Computed values

Compound & Space group & Case & Theory & d$_{min}$(Er–O), q = 0 [angstrom] & Erbium displacement from the lattice site in the 0 charge state [angstrom] & d$_{min}$(Er–O), q = -2 [angstrom] & Erbium displacement from the lattice site in the -2 charge state [angstrom] \\
\hline
B-niobium pentoxide & C2/c & Er replacing Nb & DD-RSH-CAM & 2.15 & 0.07 & 2.10 & 0.09 \\